{"compound": "zinc-blende silicon carbide", "system": "N dopant on a C site next to C on the Si site, 3C polytype, charge 0, spin 1/2, about C3v symmetry, nucleus: Si with 4 C at 1.87 to 1.91 Å, 2.66 Å from the atom with the most spin, mean of 3 alike", "method": "PBEsol on HSE06 geometries", "N↑ − N↓ in the atom's Voronoi cell [electrons]": 0.023}
{"compound": "monoclinic hafnia", "space_group": "P2₁/c", "system": "Sr dopant on a Hf site next to a Sn dopant on a Hf site, charge -1, spin 1/2, about C1 symmetry, nucleus: Sr with 7 O at 2.27 to 2.52 Å, part of the defect, 4.45 Å from the atom with the most spin", "method": "hybrid DFT (HSE06)", "remark": "this charge is never the stable one", "N↑ − N↓ in the atom's Voronoi cell [electrons]": 0.012, "s-orbital spin population in the atom's PAW sphere [electrons]": 0.005, "spin-up minus spin-down p occupation in the atom's PAW sphere [electrons]": 0.006, "integrated d spin density inside the atomic PAW sphere [electrons]": 0.006, "f-projected spin magnetization within the atom's PAW sphere [electrons]": 0.001}